Simulation summary

At the r2SCAN meta-GGA level, the 14 O atoms (those within 4 Å of the defect) at an O vacancy (charge +2; the missing O was bonded to 1 Ga and 2 Zn; nearest metals Zn at 1.9 Å, Ga at 2.1 Å, Zn at 2.6 Å, Zn at 2.8 Å and Zn at 3.3 Å) in a-InGaZnO4 (remark: not checked against measurements; a learned potential made the glass; without the cell's charged background, about 0.2 eV higher per unit of positive charge) shows a mean initial-state O 1s core-level shift (CLS) in binding energy vs. the same atoms without the defect of 0.16 eV.